According to DFT (r2SCAN), Ca2NiGa3 (Cm, #8) has a mean atomic volume of 19.9 Å^3/atom. At the DFT (r2SCAN) level, Mn5Co6Ge(01-13) (P-3m1, #164) shows a surface energy σ of 2.42 J/m². At the DFT (r2SCAN) level, SrGe2(100) (Pnma, #62) shows a surface energy σ of 0.54 J/m². At the DFT (r2SCAN) level, LiBeN (P21/c, #14) shows a magnetic moment per atom of 0.00 μ_B/atom. At the DFT-PBEsol level, the (110) surface of HfZrC (Imma) shows a work function φ of 3.67 eV. According to DFT (r2SCAN), Y2SeS2 (Immm, #71) has a formation energy of -2.34 eV per atom. At the DFT (r2SCAN) level, BeSnN2 (I-42d) shows a magnetic moment per atom of 0.00 μ_B/atom. At the DFT (r2SCAN) level, ordered MgSe0.8S0.2 (I-4, #82) shows a density of 3.05 g/cc, a signed distance to the hull of all other phases (positive above) of 13 meV/atom and a cohesive energy per atom of 3.66 eV per atom. At the DFT (r2SCAN) level, the (110) surface of VPt3 (Pm-3m) shows a work function φ of 4.76 eV. According to DFT (r2SCAN), CaNbO4 (P-1) has a density of 3.86 g/cc, a signed distance to the hull of all other phases (positive above) of 67 meV/atom and a cohesive energy per atom of 6.16 eV per atom. In the lab, SrO (Fm-3m) shows a band gap of 6.0 eV. According to G0W0 for the filled bands (from r2SCAN, with r2SCAN's spin-orbit coupling), rock-salt SrO (Fm-3m) has a computed G₀W₀ gap of 5.60 eV, a G0W0 upper valence band width of 2.31 eV, a QP bandgap minus upper VB width (one-shot GW) of 3.29 eV, a G0W0 binding energy of the outermost core band relative to the valence band maximum of 14.08 eV, an energy gap above the outermost core band of 11.77 eV and a computed band gap minus the separation between the valence band top and the outermost core band (G0W0) of -8.48 eV. In the lab, ThB4 (P4/mbm) shows a density of 8.45 g/cm³ (ThB4 type, theoretical, from lattice) and a cohesive energy of 6.38 eV per atom (tetragonal, atomization energy from thermochemical data at 298 K). At the DFT (r2SCAN) level, ThB4 (P4/mbm) shows a density of 8.42 g/cc, a signed distance to the hull of all other phases (positive above) of -137 meV/atom, a cohesive energy per atom of 6.79 eV per atom and a DOS(E_F) of 0.21 per eV per atom.